GGA-PBEsol predicts that Fe3Mn2Ge (space group P63/mmc) has a B0 of 182 GPa.